DFT results

compound	space group	system	method	remark	result
MnPt2Ag	P2/m	-	PBEsol	-	density of states within about 0.4 eV of the Fermi energy 0.687 states/eV per atom; max. atomic spin moment m_s 3.404 μ_B
Sc2Bi2Sb2Te9	-	point defect Sb_{Sc}^0 (site 1 of 2) in a sheet, 30-atom supercell, elemental reference states	LDA	doubtful: it includes the strain energy of another functional's geometry	defect formation energy 2.88 eV
monoclinic BaAg2SnS2Se2	No. 5	(100) facet, t_film = 4.1 Å	PBEsol	-	electron affinity χ 3.87 eV
tetragonal Pd2Au2Bi	No. 127	-	r2SCAN	-	volume per atom 18.9 A^3/atom
YZr5Zn6	Immm	-	r2SCAN	-	a-axis lattice constant 4.748 Å; cell length b 6.718 Å; length of lattice vector c 14.25 Å
monoclinic SiS2	No. 14	-	rVV10	-	bulk modulus 20 GPa
monoclinic ordered Mg0.2Cd0.4Zn0.4S	No. 8	(010) facet, t_film = 3.9 Å	PBEsol	-	VBM depth below vacuum 6.16 eV
orthorhombic TaW3	No. 71	-	EAM (force field)	-	volume per atom 16.3 A^3/atom
monoclinic ScZr2Au6	No. 12	point defect Sc_{Au}^0 (next to 5 Au, 3 Sc and 2 Zr), 27-atom supercell, elemental reference states	r2SCAN	-	defect formation energy 0.98 eV
hexagonal InBi	No. 186	(11-20) facet, t_film = 9.5 Å	PBEsol	-	electron affinity χ 3.88 eV
orthorhombic ordered Hf0.5Zr0.5Ge	No. 26	(010) facet, t_film = 16.0 Å	HSE06	-	calculated bandgap 0.00 eV
orthorhombic Zr2Co3Si4	No. 64	-	HSE06	-	calculated bandgap 0.00 eV